DFT results

crystal, case, theory, remark, nuclear quadrupole coupling constant C_Q of ⁷¹Ga [MHz], η (EFG)
"a-InGaZnO₄ (low density, 5.24 g/cc)", "Ga atom (bonded to 4 O; 3.88 Å from the defect) at an O vacancy (charge +2; the missing O was bonded to 2 Ga and 1 Zn; nearest metals Ga at 2.2 Å, Zn at 2.3 Å, Ga at 2.6 Å, Zn at 3.0 Å and Ga at 3.3 Å)", r2SCAN meta-GGA, such values missed their lab check; a learned potential made the glass; the structure isn't a minimum in HSE06; includes a lasting rearrangement of the glass, 19.6, 0.80